{"formula": "tetragonal CuNi3", "sg": "P4/mmm", "xc": "r2SCAN", "bare Drude plasma energy [eV]": 4.99, "smallest principal value of unscreened ħω_p [eV]": 4.10, "localised surface plasmon Q factor (−ε_1/ε_2) for 633 nm light": 0.73, "solar absorptivity of the opaque material [%]": 28, "visible light transmittance of a 10 nm film [%]": 22, "hyperbolic bandwidth [eV]": 0.00}
{"formula": "hexagonal In3Ni2Y", "sg": "P6/mmm", "xc": "r2SCAN", "color coordinate L*": 75, "redness (a*)": -4, "CIE b*": -1, "C*": 4}